First-principles data

Calculations on the reaction SiCl2(g) + Cl* → SiCl3* (insertion in a surface bond) at a surface Si atom that is rebonded to a step on Cl-covered Si(001)-2×1 with rebonded SB steps (4.73 nm² cell) with HSE06-D3(BJ)//r2SCAN+rVV10 (remark: not checked against measurements) yield a ΔE_ads before reaction (negative if bound) of -0.90 eV and an E(product) − E(separated reactants) of -2.15 eV.
Calculations on the reaction O-MoCl4* + H2O → O-MoCl3(OH)* + HCl (co-reactant's ligand exchange; following O-H* + MoCl5 → O-MoCl4* + HCl; the grafted Mo is bonded to one O of the surface) on α-cristobalite SiO2(101) with 4.9 single silanols per nm² (1.63 nm² cell) with HSE06-D3(BJ)//r2SCAN+rVV10 with a ωB97M-V cluster correction (remark: not checked against measurements) yield a ΔE_ads before reaction (negative if bound) of -1.01 eV, an energy of reaction between isolated reactants and isolated products of 0.13 eV, an E_rxn with the gaseous product still adsorbed, relative to the separated reactants of -0.29 eV and an E_des of the gaseous product of 0.42 eV.